Computed values

With HSE06, we obtain for interstitial bromine diffusion in α-quartz germania [P3121] (charge state +1) a migration barrier (along [0 0 1]) of 1.00 eV.
Calculations on Tl3As2Br9 [Cm] with r2SCAN+rVV10 yield a nearest neighbours (As–Br) of 2.47 Å and a nearest neighbours (Tl–Br) of 3.31 Å.
Calculations on the (001) surface of Cu3In2GaSe6 [C2] (ending in CuInSe2 over CuSe, from the bulk band edges) with r2SCAN yield an ionization potential of 5.0 eV.
With HSE06, we obtain for a random alloy of Gd0.75Y0.25VO3 [Pnma] a computed band gap of 2.4 eV.
Calculations on the (010) surface of Mg2InPN4 [Pmn21] (ending in Mg2N2 over PN, from the bulk band edges) with HSE06 yield an electron affinity of 2.0 eV.
Calculations on the (0001) PdRh2Sc4 surface [R-3m] (top layer Sc, then Rh) with r2SCAN yield a surface energy of 1.1 J/m².
With HSE06, we obtain for the (001) double perovskite WMnCa2O6 surface (top layer half a layer of Ca, then O, O, O, MnW, O, O, O, 2 Ca and O, from the bulk band edges) an electron affinity of 0.8 eV.
With r2SCAN, we obtain for the (010) dicobalt nitride surface [Pnnm] (top layer half a layer of N, then Co) a tensile surface stress averaged over directions of 0.5 N/m.